Calculated properties

* ZrIr2In [P4/mmm, no. 123]: GGA-PBEsol intrinsic resistivity at 300 K 9.6 μΩ-cm
* Ba2In2O5 [P21/c]: MACE-MPA-0+D3(BJ) (machine-learned potential) wavenumber of the lowest-lying optical phonon at the Brillouin zone centre (negative if imaginary) -105.9 cm⁻¹